Relaxed structures from a DFT study of these cases:
- a Zn vacancy near the interface of amorphous HfO2 on amorphous InGaZn4O7
- a Zn vacancy with added 2 H near the interface of amorphous HfO2 on amorphous InGaZn4O7

They can include metastable forms and reference structures, such as a clean host or a free molecule. Learned potentials proposed many of the starting structures, and made any amorphous part.

A periodic cell (Ga11Hf40In11O157Zn44), relaxed in r2SCAN:
263
Lattice="11 0 0 0 11 0 0 0 26.5684" pbc="T T T"
O 4.38 8.585 0.178
O 10.931 7.086 0.546
O 2.944 6.448 0.67
O 9.712 9.468 0.844
In 1.44 2.478 0.857
O 6.761 8.936 0.937
Zn 7.328 7.072 1.123
Zn 0.164 10.745 1.06
O 6.17 5.512 1.321
Zn 5.88 1.76 1.444
O 1.264 4.445 1.489
Zn 2.855 8.333 1.5
O 1.858 9.932 1.517
O 5.151 10.948 1.521
In 7.983 10.479 1.587
O 10.833 1.538 2.024
Zn 4.424 5.986 1.99
Zn 3.316 0.034 2.186
Zn 10.147 7.893 2.179
O 7.789 1.417 2.279
O 2.603 1.829 2.486
O 5.347 3.226 2.544
Zn 5.526 9.113 2.538
O 8.868 4.098 2.69
Zn 6.884 4.324 2.733
Ga 9.277 2.336 2.788
O 8.407 7.236 2.785
O 4.229 7.768 2.903
Zn 1.45 5.152 3.233
O 3.43 5.385 3.605
O 0.091 6.5 3.643
O 7.028 9.952 3.599
Zn 0.96 1.804 3.721
In 3.721 3.188 3.756
O 10.217 9.174 3.921
O 3.973 10.578 4.043
In 9.011 5.689 4.132
Zn 5.774 0.217 4.438
O 1.695 3.49 4.445
O 9.931 1.861 4.529
O 2.163 8.357 4.547
Zn 8.185 8.681 4.472
O 7.062 4.853 4.647
Ga 3.567 7 4.642
Ga 0.381 7.954 4.755
Zn 10.082 10.927 4.778
O 5.043 2.065 5.041
O 1.227 0.287 5.111
Ga 2.699 10.025 5.18
Zn 6.393 3.345 5.585
O 8.257 7.186 5.668
O 5.018 7.365 5.721
Zn 1.032 4.686 5.904
O 10.026 4.951 5.868
Zn 9.54 3.053 6.146
Zn 6.502 6.133 6.123
O 2.369 6.092 6.19
O 8.859 10.357 6.181
O 5.961 10.843 6.444
Ga 1.152 1.386 6.64
O 0.087 7.931 6.568
Zn 4.644 1.353 6.783
O 7.773 2.368 6.773
Zn 5.261 8.968 6.777
O 0.455 3.039 6.948
O 5.317 4.5 6.9
O 3.218 9.477 6.904
Ga 7.654 0.48 7
In 9.445 6.572 7.323
O 2.818 1.125 7.382
Zn 10.28 9.579 7.401
Zn 3.69 5.358 7.475
Zn 1.93 7.689 7.563
O 10.988 0.41 7.696
O 7.608 5.556 7.967
O 6.24 8.344 8.359
O 5.152 2.06 8.532
Ga 2.599 10.49 8.475
In 6.437 3.753 8.577
Zn 0.629 3.984 8.731
O 10.696 5.675 8.761
O 3.377 6.93 8.762
O 9.399 8.417 8.752
O 1.304 9.192 8.81
O 7.565 0.245 8.857
O 2.586 4.194 8.898
Zn 3.257 2.403 9.242
Ga 0.17 1.041 9.428
Zn 5.635 0.491 9.553
In 6.727 6.557 9.589
Zn 4.5 8.318 9.591
O 4.1 10.241 9.632
In 7.719 9.319 9.694
O 1.968 0.821 9.805
O 10.649 2.718 9.822
O 5.331 5.072 9.956
O 10.009 0.068 10.43
In 3.321 5.542 10.446
In 10.873 9.113 10.379
Zn 8.22 1.435 10.514
O 7.356 3.235 10.485
Ga 10.239 6.048 10.484
O 8.396 6.282 10.887
O 6.202 8.213 10.873
O 3.888 2.167 11.106
O 0.429 7.278 11.141
O 6.487 0.72 11.266
O 8.858 9.079 11.481
In 3.256 0.083 11.555
O 3.712 7.376 11.569
Zn 5.733 2.673 11.681
Zn 8.347 4.453 11.681
O 10.377 4.665 11.728
Zn 10.655 2.735 11.77
O 1.478 9.95 12.012
O 2.316 4.796 12.145
Zn 2.007 8.069 12.146
O 9.023 1.681 12.417
Zn 9.372 10.735 12.392
Zn 2.608 2.799 12.462
Ga 5.178 8.104 12.472
Zn 8.18 7.632 12.596
O 4.68 9.863 12.658
O 0.882 1.986 13.033
Zn 6.377 10.898 13
Zn 0.394 5.636 13.131
O 5.02 3.919 13.197
O 6.371 7.024 13.407
O 3.606 1.022 13.493
O 8.122 4.267 13.611
O 9.554 6.764 13.713
Zn 3.341 5.011 13.785
O 1.45 7.237 13.79
Zn 0.954 10.939 13.789
O 6.528 1.783 13.862
Zn 6.345 5.081 13.886
Ga 8.29 2.439 13.991
O 7.279 9.484 13.969
O 10.085 10.038 14.039
Zn 10.72 8.202 14.326
O 2.76 3.237 14.531
Zn 3.981 10.347 14.608
Hf 4.676 2.293 14.698
O 10.851 4.601 14.77
O 4.446 8.314 14.815
Hf 0.767 2.772 15.02
O 2.127 9.772 14.988
O 9.645 2.142 15.231
Hf 9.12 5.572 15.391
O 3.126 5.805 15.522
Hf 2.538 7.758 15.498
Hf 6.286 7.776 15.549
O 0.909 0.885 15.636
O 6.967 5.842 15.63
Hf 8.474 9.995 15.55
O 8.605 7.891 15.948
O 4.783 0.687 15.983
O 4.987 3.752 16.119
O 0.592 7.938 16.169
O 7.666 0.738 16.274
O 8.204 3.948 16.346
O 6.645 9.444 16.637
O 10.073 9.923 16.723
O 1.635 3.31 16.845
Hf 1.191 10.327 16.896
Hf 3.25 4.508 17.095
O 5.259 6.945 17.139
Hf 8.83 2.184 17.197
O 9.821 5.952 17.286
O 2.776 8.778 17.317
Hf 6.543 4.684 17.436
Hf 5.997 0.141 17.527
Hf 10.141 7.932 17.556
O 1.997 0.673 18.092
O 10.245 0.994 18.223
O 10.228 3.473 18.213
O 7.242 2.897 18.324
O 2.804 6.111 18.276
Hf 0.912 2.251 18.543
O 4.799 4.307 18.52
Hf 4.098 7.792 18.488
O 0.267 9.406 18.706
O 4.888 9.811 18.726
O 7.613 0.355 18.837
O 7.587 5.81 18.787
O 8.684 8.631 18.855
O 5.128 1.484 19.141
Hf 9.468 5.06 19.238
O 2.304 3.726 19.252
O 0.326 6.905 19.382
Hf 9.411 10.557 19.487
O 5.605 7.389 19.882
Hf 4.191 3.187 20.095
Hf 1.809 5.582 20.111
Hf 7.217 1.954 20.275
Hf 7.627 7.679 20.277
O 2.874 7.54 20.421
Hf 1.066 8.709 20.388
Hf 4.377 10.9 20.369
O 8.595 3.616 20.455
O 2.43 10.233 20.467
O 0.652 1.955 20.555
O 10.925 4.657 20.738
O 9.004 1.083 20.782
O 8.969 6.401 20.933
O 3.366 1.563 21.13
O 5.899 3.365 21.107
O 10.911 10.313 21.055
O 3.569 4.972 21.176
O 8.384 9.477 21.22
O 6.171 0.446 21.308
Hf 10.015 2.674 21.578
Hf 4.718 7.367 21.714
Hf 1.619 0.62 21.813
O 4.688 9.44 21.813
O 10.936 7.973 22.086
O 6.701 7.998 22.181
O 1.42 5.974 22.276
Hf 10.202 5.868 22.473
O 7.851 2.459 22.676
O 5.754 5.855 22.659
Hf 6.506 10.066 22.73
Hf 9.831 9.827 22.798
O 10.864 1.122 22.93
O 1.784 3.308 23.004
Hf 6.578 4.028 22.962
O 1.749 9.67 22.966
O 10.309 3.904 23.193
Hf 3.016 4.72 23.157
O 8.276 5.46 23.427
O 3.527 7.235 23.352
Hf 1.492 7.695 23.512
O 8.25 10.848 23.531
O 4.649 3.469 23.631
O 2.347 0.99 23.762
O 8.809 8.24 23.788
Hf 7.094 7.052 24.102
O 5.718 0.545 24.171
Hf 0.576 2.438 24.468
O 10.922 6.666 24.481
O 5.971 8.835 24.508
Hf 7.765 1.471 24.661
O 10.826 9.579 24.653
Hf 4.063 1.871 24.842
Zn 9.165 4.092 24.903
O 2.437 5.668 24.877
O 7.21 3.555 24.965
Hf 1.854 10.411 24.981
O 9.56 2.043 25.082
O 5.576 6.078 25.262
O 2.156 8.399 25.306
Hf 3.902 7.147 25.496
O 2.419 2.857 25.62
Hf 9.831 8.075 25.641
O 0.003 4.053 25.743
O 3.67 10.996 25.736
O 8.166 6.982 25.913
O 0.816 0.83 26.038
Hf 5.543 10.137 26.086
O 7.284 0.315 26.289
O 5.166 2.542 26.34
Zn 5.925 4.368 26.272
Hf 1.084 5.611 26.43
